Simulation summary

Formula & Space group & Method & Formation energy [eV atom⁻¹] \\
\hline
GaAl3Sb4 & Amm2 & rev-vdW-DF2 & -0.19 \\